Computed values

## SrHfAs2 (R3m)
r2SCAN+rVV10 results
width of hyperbolic range: 0.12 eV
mean interband ε2 from 800 to 2500 nm: 11

## Mg4AgIn2 (Cmmm)
r²SCAN results
width of hyperbolic range: 0.00 eV
mean interband ε2 from 800 to 2500 nm: 48

## Ta3Nb4Mo4 (C2/m)
r²SCAN results
width of hyperbolic range: 0.00 eV
mean interband ε2 from 800 to 2500 nm: 39

## MgNbAu2 (P4/mmm)
r²SCAN results
width of hyperbolic range: 0.00 eV
mean interband ε2 from 800 to 2500 nm: 27

## Sn4AsTe3 (P4/mmm)
r2SCAN+rVV10 results
width of hyperbolic range: 0.00 eV
mean interband ε2 from 800 to 2500 nm: 30

## PtSbSe (P3m1)
r²SCAN results
width of hyperbolic range: 0.00 eV
mean interband ε2 from 800 to 2500 nm: 23

## ordered ScMg1.5Zn1.5 (Pm)
r²SCAN results
width of hyperbolic range: 0.00 eV
mean interband ε2 from 800 to 2500 nm: 37

## SrPd5As3 (Cmcm)
r²SCAN results
width of hyperbolic range: 0.00 eV
mean interband ε2 from 800 to 2500 nm: 37

## YMgAg (Pnma)
r²SCAN results
width of hyperbolic range: 0.00 eV
mean interband ε2 from 800 to 2500 nm: 50

## Pd2BiSb (Pbcm)
r²SCAN results
width of hyperbolic range: 0.00 eV
mean interband ε2 from 800 to 2500 nm: 47

## Ca2Cu2Ga3 (C2/m)
r²SCAN results
width of hyperbolic range: 0.00 eV
mean interband ε2 from 800 to 2500 nm: 34

## ordered LaCu2In0.5Ga1.5 (P-4m2)
r²SCAN results
width of hyperbolic range: 0.00 eV
mean interband ε2 from 800 to 2500 nm: 33

## Sr2SnSi2 (Cmmm)
r²SCAN results
width of hyperbolic range: 0.00 eV
mean interband ε2 from 800 to 2500 nm: 21

## Sr2Ni4GeAs3 (P-4m2)
r²SCAN results
width of hyperbolic range: 0.00 eV
mean interband ε2 from 800 to 2500 nm: 27

## Ho5Au2Sb (I4/mcm)
r²SCAN results
width of hyperbolic range: 0.00 eV
mean interband ε2 from 800 to 2500 nm: 35

## Pt3Cu3Al2 (Pmmm)
r²SCAN results
width of hyperbolic range: 0.00 eV
mean interband ε2 from 800 to 2500 nm: 47